- TaBO4 in I41/amd: r²SCAN Fröhlich coupling α of the electrons 3.81, Fröhlich coupling α of the holes 2.40, binding of the holes' large polaron 237.7 meV, mass of the holes' large polaron 3.257 mₑ, electronic permittivity behind the polarons 4.78, static permittivity behind the polarons 14.3
- zircon-type VScO4: r²SCAN Fröhlich coupling α of the electrons 2.33, binding of the electrons' large polaron 174.3 meV, mass of the electrons' large polaron 1.798 mₑ, Fröhlich coupling α of the holes 4.37, binding of the holes' large polaron 334.8 meV, mass of the holes' large polaron 12.508 mₑ
- monoclinic MoWO6 in P21/c: r²SCAN Fröhlich coupling α of the electrons 2.21, binding of the electrons' large polaron 156.0 meV, mass of the electrons' large polaron 1.117 mₑ, electronic permittivity behind the polarons 5.44, mean energy of the longitudinal polar phonons 71 meV
- In2TiO5 in Pnma: r²SCAN+rVV10 Fröhlich coupling α of the electrons 1.23, binding of the electrons' large polaron 91.4 meV, mass of the electrons' large polaron 0.396 mₑ, static permittivity behind the polarons 22.3, mean energy of the longitudinal polar phonons 73 meV
- tetragonal V2O5 in P4/n: r²SCAN Fröhlich coupling α of the electrons 2.75, binding of the electrons' large polaron 224.6 meV, mass of the electrons' large polaron 3.799 mₑ, Fröhlich coupling α of the holes 4.39, binding of the holes' large polaron 376.5 meV, mass of the holes' large polaron 15.266 mₑ